3C-SiC (F-43m), Be on Si's site, 3C polytype, charge 0, spin 1, about C2v symmetry | r2SCAN on HSE06 geometries (remark: such values missed their lab check; not corrected for spin contamination) | DSS 1805 MHz | unsigned ZFS E value (electron spin dipolar term only) 490 MHz
N2OSi2 (Cmc21, No. 36), C substitutional on N adjacent to a C substitutional on N, q = 0, S = 1, approximate C1 symmetry | PBEsol on HSE06 geometries (remark: such values missed their lab check; not corrected for spin contamination) | DSS 2783 MHz | unsigned ZFS E value (electron spin dipolar term only) 533 MHz